DFT results

- NaNi4Zn8 (I4/mmm): r2SCAN meta-GGA mass of Mg taken up in step 1 relative to initial sample mass 12.5 %
- CoLa$_8$ (Fm$\bar{3}$m, no. 225): r2SCAN meta-GGA mass of Mg taken up in step 1 relative to initial sample mass 2.1 %
- Sc4ZrO (C2/c): r2SCAN meta-GGA mass of Mg taken up in step 1 relative to initial sample mass 8.5 %
- Al$_5$Cu$_2$Y (Immm, no. 71): r2SCAN meta-GGA mass of Mg taken up in step 1 relative to initial sample mass 6.9 %
- YSr$_2$O$_3$ (Immm, no. 71): r2SCAN meta-GGA mass of Mg taken up in step 1 relative to initial sample mass 7.8 %
- La$_8$Ge$_5$S (I$\bar{4}$, no. 82): r2SCAN meta-GGA mass of Mg taken up in step 1 relative to initial sample mass 1.1 %
- Al$_5$CuW$_2$ (P4/mmm, no. 123): r2SCAN meta-GGA mass of Mg taken up in step 1 relative to initial sample mass 1.7 %
- Y$_2$Si (Cmcm, no. 63): r2SCAN meta-GGA mass of Mg taken up in step 1 relative to initial sample mass 3.9 %
- Co$_2$Sc$_6$Si (Immm, no. 71): r2SCAN meta-GGA mass of Mg taken up in step 1 relative to initial sample mass 5.8 %
- cubic sodium tungsten bronze (WNaO$_3$): r2SCAN meta-GGA mass of Mg taken up in step 1 relative to initial sample mass 2.4 %